DFT results

Ru at the [11̄0] Σ11 (332) symmetric tilt grain boundary in bcc Mo, Γ = 1/0.93 atoms/nm² by PBEsol (remark: the same calculation in r2SCAN missed its lab check) -> impurity segregation energy from substitutional solution in bulk molybdenum, energetically most favourable site (negative if bound) -1.25 eV